CrB-type VB
functional: vdW-DF3-opt2
density of states within about 0.2 eV of the Fermi level: 0.309 states/eV per atom
mean Fermi velocity: 3.967 10⁵ m/s

Sn₂Au₂CuAg₃ in Amm2, no. 38
functional: HSEsol
density of states within about 0.2 eV of the Fermi level: 0.225 states/eV per atom

CuNiGe in Amm2, no. 38
functional: DFT-r2SCAN
density of states within about 0.2 eV of the Fermi level: 0.507 states/eV per atom

Nb2VMn3 in P4/mmm, +2% biaxial strain in the (110) plane
functional: SOGGA
density of states within about 0.2 eV of the Fermi level: 0.396 states/eV per atom
energy relative to the unstrained cell: 11.65 meV/atom
mean in-plane stress, positive in tension: 7.026 GPa